Crystal, Space group, Theory, Remark, Enthalpy of mixing ΔH_mix from the F-43m end members SrAg5 and SrCu5 [meV per atom]
AgCu4Sr, R3m, PBEsol, doubtful, 24.87